First-principles data

* CsBrCl2 (space group #194), biaxially strained by +1% in the (0001) plane: HSE cell volume per atom 52 Å³/atom
* RbPrCdSe3 (space group Cmcm): HISS largest atomic spin magnetic moment 1.992 Bohr magnetons
* MgY2Zn2Cd2 (space group #2): r²SCAN cell volume per atom 22 Å³/atom
* TiSi (space group #65), uniaxial [001] strain of +1%: MACE-MPA-0 (machine-learned potential) cell volume per atom 14 Å³/atom